First-principles data

α-cristobalite SiO2(101) with a single-silanol density of 4.9 nm⁻², band of the antisymmetric Ti-Cl stretch of Cl bonded to Ti (mixed with the bend of OH bonded to Hf and Ti; skeletal bend at Ti bonded to three Cl and two O; the lower in wavenumber of 2 such; one mode per cell) at the reacting site after the step Hf-O-H* + TiCl4 → Hf-O-TiCl3* + HCl (earlier: HfCl4 binds at O-H and loses Cl as HCl, then H2O replaces the grafted group's Cl with OH, releasing HCl (three times)), slab model with a cell area of 1.6 nm²
functional: DFT-PBEsol
remark: the product may have lower forms
mean length of the stretching bonds: 2.191 Å